1. the aqueous conversion of [In(C5H7NO4)(H2O)3]⁺ (octahedral, singlet, ligand bound by 1 amine N and 2 carboxyl O) to [In(C5H7NO4)(H2O)4]⁺ (pentagonal bipyramidal, singlet, ligand bound by 1 amine N and 2 carboxyl O), balanced by liquid water; ligand, in any protonation state: L-glutamate: ωB97M-V/SMD//B3LYP-D4 with 12 explicit outer waters and a learned potential's vibrations (remark: not checked against measurements; unsure by about 10 kJ/mol) standard Gibbs energy change (ΔG°, 25 °C) 33.0 kJ/mol
2. aqueous conversion of [WO2(C4H4O6)(OH)]⁻ (distorted octahedral, singlet, ligand bound by 1 alcohol O and 2 carboxyl O, protonated at alcohol O and carboxyl O) to [WO2(C4H4O6)(OH)]⁻ (trigonal bipyramidal, singlet, ligand bound by 1 alcohol O and 1 carboxyl O, protonated at alcohol O and carboxyl O), ligand, in any protonation state: L-tartrate: LC-ωPBE-D3(BJ)/SMD//B3LYP-D4 with no outer waters (remark: not checked against measurements) standard Gibbs energy change (ΔG°, 25 °C) -0.2 kJ/mol
3. aqueous conversion of [Ni(CH3O3S)(H2O)5]⁺ (octahedral, triplet, ligand bound by 1 sulfuryl O) to [Ni(CH3O3S)(H2O)4]⁺ (octahedral, triplet, ligand bound by 2 sulfuryl O), balanced by liquid water; ligand, in any protonation state: methanesulfonate: PBE0-D3(BJ)/SMD//B3LYP-D4 with no outer waters (remark: not checked against measurements) standard Gibbs energy change (ΔG°, 25 °C) 22.9 kJ/mol
4. the aqueous conversion of [Zn(C2H2O2S)(H2O)4] (octahedral, singlet, ligand bound by 1 carboxyl O and 1 thiol S) to [Zn(C2H2O2S)(H2O)2] (tetrahedral, singlet, ligand bound by 1 carboxyl O and 1 thiol S), balanced by liquid water; ligand, in any protonation state: thioglycolate: ωB97M-V/SMD//B3LYP-D4 with no outer waters (remark: not checked against measurements) standard Gibbs energy change (ΔG°, 25 °C) -8.3 kJ/mol
5. the aqueous conversion of [Pd(NH2OH)(OH)(H2O)2]⁺ (square planar, singlet, ligand bound by 1 amine N, protonated at O on N) to [Pd(NH2O)(H2O)2]⁺ (square planar, singlet, ligand bound by 1 O on N and 1 amine N), balanced by liquid water; ligand, in any protonation state: hydroxylamine: LC-ωPBE-D3(BJ)/SMD//B3LYP-D4 with no outer waters (remark: not checked against measurements) standard Gibbs energy change (ΔG°, 25 °C) 2.1 kJ/mol
6. aqueous conversion of [MoO3(C2H5O2)]⁻ (trigonal bipyramidal, singlet, ligand bound by 1 alcohol O and 1 alcohol OH, protonated at coordinated alcohol O) to [MoO2(C2H4O2)(OH)(H2O)]⁻ (octahedral, singlet, ligand bound by 2 alcohol O), balanced by liquid water; ligand, in any protonation state: ethylene glycol: ωB97M-V/SMD//B3LYP-D4 with 12 explicit outer waters and a learned potential's vibrations (remark: not checked against measurements; unsure by about 10 kJ/mol) standard Gibbs energy change (ΔG°, 25 °C) 11.0 kJ/mol
7. aqueous conversion of [CrCl2(OH)3(H2O)]²⁻ (octahedral, quartet) to [CrCl2(OH)3]²⁻ (square pyramidal, quartet), balanced by liquid water: ωB97M-V/SMD//B3LYP-D4 with no outer waters (remark: not checked against measurements) standard Gibbs energy change (ΔG°, 25 °C) 14.7 kJ/mol
8. aqueous conversion of [SnF(H2O)5]³⁺ (octahedral, singlet) to [SnF(H2O)6]³⁺ (capped trigonal prismatic, singlet), balanced by liquid water: r2SCAN-D4/SMD//B3LYP-D4 with no outer waters (remark: not checked against measurements) standard Gibbs energy change (ΔG°, 25 °C) 3.1 kJ/mol